* Pd7Ru in Fm-3m, molybdenum dopant on a ruthenium site, site fraction 1/4: HISS electron spin polarization in an energy window around E_F -68.06 %
* ordered Ga0.25Al0.75As in P3m1, neutral gallium-on-arsenic antisite (site 4 of 4), 32-atom simulation cell: RS-DDH computed E_gap (HOMO-LUMO) 0.000 eV
* YSi3 in I4/mmm, Gd substituting for Y (site 1 of 2), 1 in 8: GGA-PBEsol length of lattice vector a 7.145 Å, unit-cell parameter c 10.74 Å, mean distance between the dopant and its 12 nearest neighbours 2.986 Å, relative change in volume per atom 0.065 %
* NbAlMg4O8 in F-43m, neutral aluminum-site vacancy, relative to the pure elements, supercell of 56 atoms: GGA-PBEsol energy of formation 13.3 eV
* stannite Cu2HgGeS4 in I-42m, Te substituting for S, 1 in 16: r²SCAN length of lattice vector a 5.551 Å, unit-cell parameter c 10.58 Å, mean distance between the dopant and its 4 nearest neighbours 2.594 Å, relative change in volume per atom 2.453 %
* ordered Ta0.5Nb0.5W2 in P-3m1: PET-MAD-S 1.6 (machine-learned potential) ΔH_f -0.1 eV per atom
* Pd14FeNb in P4/mmm: r2SCAN+rVV10 average DOS within approximately ±0.4 eV of the Fermi level 0.911 states/eV per atom, electron spin polarization in an energy window around E_F -12.67 %, maximum local spin moment 3.599 μB
* ScRh2Si in I4/mmm, (100) surface, 4.1 Å film: r²SCAN surface formation energy 1.5 J m-2
* AgPdO2(001) surface in P2/m, slab thickness = 19.6 Å: MACE-MPA-0+D3(BJ) (machine-learned potential) surface formation energy 1.0 J m-2
* calcium fluorotitanate (CaTiF6) in C2/m, (100) facet, slab thickness = 12.3 Å: LDA (remark: doubtful: it includes the strain energy of another functional's geometry) surface formation energy 0.4 J m-2
* Rh5La2B4 in Fmmm: MS-PBEl average DOS within approximately ±0.4 eV of the Fermi level 0.319 states/eV per atom
* Sn3TiS7Se in Pm, sheet, 1 layer thick: r2SCAN+D3(BJ) IP 6.4 eV